DFT results

| compound | space group | theory | remark | DD-r2SCANH minimum direct gap minus fundamental gap [eV] |
|---|---|---|---|---|
| BaYHO2 | P3221 | DD-r2SCANH with spin-orbit coupling | - | 0.28 |
| Li₄Sc₃Zr₇Ir₈Cu₃Sn₆Sb₄ | Cm, no. 8 | DD-r2SCANH with spin-orbit coupling | - | 0.03 |
| LiCa₂AlAs₂Se | P2/m, no. 10 | DD-r2SCANH with spin-orbit coupling | - | 0.00 |
| TiSi2O6 | C2/c | DD-r2SCANH | - | 0.03 |
| 3R-molybdenum(IV) selenide | - | DD-r2SCANH with spin-orbit coupling | - | 0.39 |
| BeWO₄N₂ | P6₃mc, no. 186 | DD-r2SCANH with spin-orbit coupling | - | 0.02 |
| BeGa₂O₄ | Pnma, no. 62 | DD-r2SCANH with spin-orbit coupling | - | 0.00 |
| orthorhombic indium(II) sulfide | Pnnm, no. 58 | DD-r2SCANH with spin-orbit coupling | - | 0.74 |
| K₂MgP₂S₆ | P2₁/c, no. 14 | DD-r2SCANH | - | 0.04 |
| CuMg2InSe4 | Cm | DD-r2SCANH with spin-orbit coupling | - | 0.00 |
| ScSF | P4₂/mmc, no. 131 | DD-r2SCANH | - | 0.00 |
| FeTiTe | F-43m, no. 216 | DD-r2SCANH with spin-orbit coupling | - | 0.49 |
| KInO₂ | R-3m, no. 166 | DD-r2SCANH with spin-orbit coupling | - | 0.15 |
| BeAl₂SiP₄ | I-42m, no. 121 | DD-r2SCANH | - | 0.00 |
| HgBe₂Se₃ | Cc, no. 9 | DD-r2SCANH with spin-orbit coupling | - | 0.00 |
| SrCa3Cu4N4 | P-4m2 | DD-r2SCANH with spin-orbit coupling | - | 0.00 |
| Sr₄Cu(AsO₄)₃ | I-42d, no. 122 | DD-r2SCANH with spin-orbit coupling | - | 0.00 |
| Zn₂GaPN₄ | I-4, no. 82 | DD-r2SCANH with spin-orbit coupling | - | 0.53 |
| HoCuO₂ | R-3m, no. 166 | DD-r2SCANH | 4f levels left out | 0.09 |
| La₃Bi₂Ga₃O₁₂ | P1, no. 1 | DD-r2SCANH with spin-orbit coupling | - | 0.45 |
| CoAlO₃ | Pna2₁, no. 33 | DD-r2SCANH | - | 0.00 |
| Rb2LiInF6 | Fm-3m | DD-r2SCANH with spin-orbit coupling | - | 0.00 |
| BaSi(BO₃)₂ | R-3c, no. 167 | DD-r2SCANH with spin-orbit coupling | - | 0.05 |
| YAg₃Si₂O₇ | P6₃/m, no. 176 | DD-r2SCANH with spin-orbit coupling | - | 0.00 |
| Zn2Al3Sb3Te2 | Imm2 | DD-r2SCANH with spin-orbit coupling | - | 0.18 |
| Cs3SbSe4 | Pnma | DD-r2SCANH with spin-orbit coupling | - | 0.00 |
| calcium aluminum silicon nitride | Cc, no. 9 | DD-r2SCANH | - | 0.03 |
| LiCaB9 | C2/m | DD-r2SCANH | - | 0.00 |
| strontium metagermanate | Pm-3m, no. 221 | DD-r2SCANH with spin-orbit coupling | - | 0.69 |
| Zn₃Se₂S | P3m1, no. 156 | DD-r2SCANH with spin-orbit coupling | - | 0.00 |
| ZnBeSiO4 | R3 | DD-r2SCANH with spin-orbit coupling | - | 0.02 |
| (COS)(PF₅)₇ | P3m1, no. 156 | DD-r2SCANH | - | 0.00 |